{"formula": "AlNb3C2", "sg": "P63/mmc", "xc": "DFT (r2SCAN)", "mass per unit volume [g/cm³]": 6.79, "decomposition energy ΔEd (compound minus competing phases) [meV per atom]": 0, "cohesive energy Ec [eV atom⁻¹]": 6.99, "N(EF) [per eV per atom]": 0.24}
{"formula": "Ga2MgO4", "sg": "P-3m1", "xc": "r²SCAN+rVV10", "mass per unit volume [g/cm³]": 4.94, "cohesive energy Ec [eV atom⁻¹]": 5.08, "lab value": "Ga2MgO4 (inverse spinel, Fd-3m): density 5.33 g/cm³"}
{"formula": "AgHg4Cd6InTe6Se6", "sg": "P1", "case": "no spin", "xc": "r²SCAN+rVV10", "mass per unit volume [g/cm³]": 6.49, "cohesive energy Ec [eV atom⁻¹]": 2.43}
{"formula": "In2TeS", "sg": "R3m", "xc": "optB86b-vdW", "mass per unit volume [g/cm³]": 5.23, "decomposition energy ΔEd (compound minus competing phases) [meV per atom]": 50}
{"formula": "CuAg5B10O18", "sg": "P21", "xc": "DFT (r2SCAN)", "mass per unit volume [g/cm³]": 4.87, "decomposition energy ΔEd (compound minus competing phases) [meV per atom]": 36, "cohesive energy Ec [eV atom⁻¹]": 5.81}
{"formula": "CoGeAs", "sg": "P21/c", "xc": "DFT (r2SCAN)", "mass per unit volume [g/cm³]": 7.58, "decomposition energy ΔEd (compound minus competing phases) [meV per atom]": 60, "cohesive energy Ec [eV atom⁻¹]": 3.94, "N(EF) [per eV per atom]": 0.31}
{"formula": "PmTl3Cl6", "sg": "P21/c", "xc": "r²SCAN+rVV10", "mass per unit volume [g/cm³]": 5.15, "decomposition energy ΔEd (compound minus competing phases) [meV per atom]": 53}
{"formula": "Pd4Li2GeSi", "sg": "P4/mmm", "xc": "r²SCAN+rVV10", "mass per unit volume [g/cm³]": 8.52, "decomposition energy ΔEd (compound minus competing phases) [meV per atom]": -1, "cohesive energy Ec [eV atom⁻¹]": 4.36, "N(EF) [per eV per atom]": 0.42}
{"formula": "NiTi7V7O28P", "sg": "P1", "xc": "r²SCAN+U", "mass per unit volume [g/cm³]": 4.11, "decomposition energy ΔEd (compound minus competing phases) [meV per atom]": 47}
{"formula": "NbCu3Sr2O6", "sg": "P63/mcm", "xc": "DFT (r2SCAN)", "mass per unit volume [g/cm³]": 4.80, "decomposition energy ΔEd (compound minus competing phases) [meV per atom]": 57, "cohesive energy Ec [eV atom⁻¹]": 5.35}
{"formula": "ScRhO3", "sg": "Ibca", "xc": "DFT (r2SCAN)", "mass per unit volume [g/cm³]": 5.72, "decomposition energy ΔEd (compound minus competing phases) [meV per atom]": 86, "cohesive energy Ec [eV atom⁻¹]": 5.89}
{"formula": "La16ZnPdIn14O48", "sg": "P-1", "xc": "r²SCANh", "mass per unit volume [g/cm³]": 7.18}
{"formula": "W6TaMnSe16", "sg": "Amm2", "xc": "DFT (r2SCAN)", "mass per unit volume [g/cm³]": 8.24, "decomposition energy ΔEd (compound minus competing phases) [meV per atom]": 47, "cohesive energy Ec [eV atom⁻¹]": 4.76}
{"formula": "YIrAl2", "sg": "Cmcm", "xc": "DFT (r2SCAN)", "mass per unit volume [g/cm³]": 7.30, "decomposition energy ΔEd (compound minus competing phases) [meV per atom]": 37, "cohesive energy Ec [eV atom⁻¹]": 5.54, "N(EF) [per eV per atom]": 0.59}
{"formula": "La2CCl2", "sg": "P-3m1", "xc": "r²SCAN+rVV10", "mass per unit volume [g/cm³]": 4.61, "cohesive energy Ec [eV atom⁻¹]": 5.44}
{"formula": "Ni2Sr2GeP", "sg": "P21", "xc": "DFT (r2SCAN)", "mass per unit volume [g/cm³]": 5.34, "decomposition energy ΔEd (compound minus competing phases) [meV per atom]": 34, "cohesive energy Ec [eV atom⁻¹]": 4.11, "N(EF) [per eV per atom]": 0.64}